intermetallic Pt2Ni (space group #139); r2SCAN; net spin moment: 0.6 μB/atom
intermetallic SrMg4Zn (space group #51), neutral Sr-on-Mg antisite (SrMg) (next to 8 Mg, 2 Sr and 2 Zn), supercell of 24 atoms; SCAN; DOS within ~0.4 eV of EF: 0.484 states/eV per atom
strontium manganese nitride Sr3MnN3 (space group #176), S-on-N substitution (SN), site fraction 1/12; HSE06; total magnetic moment per cell: 9 μ_B; maximum local spin moment: 1.973 μ_B
WNiAl (space group Cmmm), (010) surface, 14.7 Å film; PBEsol; DOS within ~0.2 eV of EF: 0.932 states/eV per atom
Ti4BiN2S (space group #187), neutral Ti-on-Bi antisite (TiBi), 32 atoms per supercell, pure elements as reference; HSE06 (remark: doubtful: it includes the strain energy of another functional's geometry); E_f: 0.1 eV
Cd2HgS2Te (space group #44), (1 0 0) slab, film thickness 12.9 Å; TPSS; ionization potential (IP): 5.5 eV
intermetallic Y3Au5 (space group #189), (10-10) slab, film thickness 6.3 Å; N12 (remark: doubtful: it includes the strain energy of another functional's geometry); surface formation energy: 1.2 J/m^2
nickel silicide Ni2Si3 (space group #194); BLYP; DOS within ~0.4 eV of EF: 0.281 states/eV per atom
ordered Cd0.5Zn0.5O (space group #33), (1 0 0) slab, film thickness 5.9 Å; HSE06; ⟨dNN⟩: 1.935 Å; film thickness t from the outermost nuclear positions: 4.054 Å; minimum interatomic distance: 1.852 Å
Bi2Sb2S3 (space group #166), neutral Bi-on-Sb antisite (BiSb), 28 atoms per supercell, pure elements as reference; HSE06+D3(BJ) (remark: doubtful: it includes the strain energy of another functional's geometry); E_f: -0.1 eV
cesium fluoride CsF2 (space group #139), (0 0 1) slab, film thickness 10.7 Å; r2SCAN; work function: 7.2 eV
intermetallic Mg2IrAl3 (space group #194); MACE-MPA-0 (machine-learned potential); bulk modulus K: 95 GPa
CaWO4 (space group I41/a), Fe substituting for W, 25% Fe; BLYP; total magnetic moment per cell: 2 μ_B; maximum local spin moment: 1.291 μ_B
Nb3V2C2N3 (space group #156), neutral vacant C site (Va_C) (next to 3 Nb and 3 V), supercell of 40 atoms; r2SCAN; DOS within ~0.4 eV of EF: 0.459 states/eV per atom
lutetium oxide LuO2 (space group #12), (0 1 0) slab, film thickness 7.1 Å; PBEsol; ionization potential (IP): 4.3 eV
V3Cr (space group Immm), (010) surface, 8.3 Å film; LDA (remark: doubtful: it includes the strain energy of another functional's geometry); surface formation energy: 2.9 J/m^2
sodium cadmium tin sulfide Na2CdSnS4 (space group #82), Li-on-Na substitution (LiNa) (site 2 of 2), site fraction 1/8; PBEsol; energy of substitution: 0.1 eV
Cs2TeO2F4 (space group #12), Cl-on-O substitution (ClO), site fraction 1/8; LDA (remark: doubtful: it includes the strain energy of another functional's geometry); energy of substitution: 1.1 eV
Li2AgTlCl6 (space group R3), Al substituting for Tl, 1 in 4; PBEsol+D3 (remark: doubtful: it includes the strain energy of another functional's geometry); energy of substitution: -3.4 eV
platinum nickel boride PtNi2B (space group #63); r2SCAN; V/N: 10 Å³ per atom
zinc bismuth manganese oxide ZnBi2MnO6 (space group #146), neutral interstitial O (O_i), supercell of 30 atoms; PBEsol; total magnetic moment per cell: 9 μ_B; maximum local spin moment: 2.452 μ_B
hafnium zirconium zinc nitride Hf2Zr16Zn3N3 (space group #1), near pair; MACE-MPA-0 (machine-learned potential); pair interaction energy E_int (negative values indicate attraction): -0.042 eV
HfZrTiNi4As3P (space group #6); PBEsol; theoretical bandgap: 0.0 eV
calcium platinum zinc silicide Ca2Pt4ZnSi3 (space group #115), Ag-on-Pt substitution (AgPt) (site 2 of 3), site fraction 1/16; PBEsol; energy of substitution: 1.5 eV
SnSi7Ge8 (space group P3m1), neutral Sn-on-Si antisite (site 1 of 3), 32-atom cell; PBE0; theoretical largest eigenvalue gap in the neighborhood of the Fermi level: 1.309 eV; theoretical E_gap (HOMO-LUMO): 1.309 eV
Fe4TiSi3 (space group P4/mmm), neutral Si vacancy (site 3 of 3), 32-atom cell, from the pure elements; SG4; E_f: 3.3 eV
ordered Ta0.5Nb2.5Ir (space group #115), Hf-on-Nb substitution (HfNb) (site 2 of 2), site fraction 1/20; r2SCAN; length of lattice vector a: 5.148 Å; unit cell dimension c: 5.170 Å; average distance from the dopant site to its 14 nearest neighbors: 3.011 Å; volumetric strain based on volume per atom: 0.440 %
In4Al3PAs6 (space group R3m), Sn substituting for In (site 1 of 4), 1 in 12; HSE06; theoretical largest eigenvalue gap in the neighborhood of the Fermi level: 0.785 eV; theoretical E_gap (HOMO-LUMO): 0.000 eV
CuAu-type CuInS2, Ta-on-In substitution (TaIn), site fraction 1/8; MACE-MPA-0 (machine-learned potential); energy of substitution: 0.3 eV
PbO2 (space group Pnma), (100) surface, 4.1 Å film; WC; surface formation energy: 0.6 J/m^2
Mg4CdTe5 (space group R3m), (11-20) surface, 4.6 Å film; HSE06; ionization potential (IP): 6.3 eV
intermetallic Ag2Cu3 (space group #123); PBEsol (remark: without LO-TO splitting); highest optical phonon frequency at Γ: 243 1/cm